First-principles data

Within DD-PBE0 on HSE06 geometries, Be on Al's site next to Zn on Al's site in wurtzite AlN (space group P63mc) (charge +1, spin 3/2, about Cs symmetry, nucleus: Al with 4 N at 1.87 to 1.92 Å, 3.79 Å from the atom with the most spin, mean of 2 alike) (remark: a lower, rearranged state exists; a state with opposed spins is lower; the ground state is unsure) is found to have an aluminum-27 nuclear quadrupole coupling eQV_zz/h of 4.10 MHz and a Voronoi atomic spin population ρ of -0.003 electrons.